Calculated properties

Compound; Symmetry; Case; Theory; Remark; Result; expt.
TiVO4; I41md; -; r²SCAN+U; the magnetic order is undecided; "largest local moment 0.82 μB; μ0M 0.19 T; energy by which FM order is favored over the best competing order 1 meV per magnetic atom"; -
monoclinic La4IrO7; C2/m; -; r²SCAN, with independent particles; -; "film extinction coefficient at 248 nm 0.52; optical constant n of the film at a wavelength of 248 nm 2.46"; -
monoclinic Ga8O5(BO4)(BO3)3; Cm; -; DFT (r2SCAN); -; "shear elastic modulus 70 GPa; Young's modulus 182 GPa"; -
CuAu-ordered GaAs0.5P0.5; P-4m2; -; DFT (r2SCAN); -; mean atomic volume 21.4 Å3/atom; -
CuAu-ordered CuGaTe2; -; -; hybrid DFT (HSE06); -; "theoretical smallest direct gap 0.73 eV; ρ 5.84 g/cc; formation energy with respect to competing phases 10 meV per atom"; CuGaTe2 (chalcopyrite, I-42d): band gap 1.23 eV, density 5.99 g/cm³
ScV3O9; P21/m; (10-1) surface; DFT (r2SCAN); -; specific surface energy 0.45 J/m2; -
chalcopyrite CuAlS2; I-42d; -; derived from AMSET without the carriers' screening of phonons (r²SCAN's bands fitted to HSE06's, with spin-orbit coupling), and from the phonons' Boltzmann equation (r²SCAN); -; maximum p-type thermoelectric figure of merit at 600 K (κL scaled from 300 K) 0.249; -
orthorhombic Sr3Sn2O7; Cmc2_1; -; DFT (r2SCAN); -; "mean sound velocity (Debye average) 3.69 km/s; maximum speed of sound in any direction 6.31 km/s; minimum acoustic velocity v_min over all propagation directions 2.80 km/s; polycrystalline acoustic impedance 36.5 MRayl; Cahill's glass limit of the phonon thermal conductivity at 300 K 1.04 W/(m·K)"; -
monoclinic In4(P2S6)3; P2_1/c; -; strained cells' stresses (r²SCAN+rVV10); -; longitudinal (P-wave) modulus fed into AMSET 51 GPa; -
monoclinic Sr2FeTaO6; P2_1/c; -; r²SCAN with the gap of HSE06, with independent particles; -; "film extinction coefficient at 248 nm 0.49; optical constant n of the film at a wavelength of 248 nm 2.73"; -
orthorhombic AlSnF5; Immm; -; r²SCAN+rVV10; -; mean atomic volume 14.7 Å3/atom; -
(110) cubic OsGe surface; P2_13; -; DFT (r2SCAN); -; work function Φ 5.14 eV; -